compound; space group; method; result
Hf3K2Se6; #12; GGA-PBE; net magnetic moment 0.00 μB per atom
Ag/Ag(100) at 390 K and 100 ML/s; -; PBE hop and exchange barriers with kinetic Monte Carlo; atoms swapped into the seed 0.0 %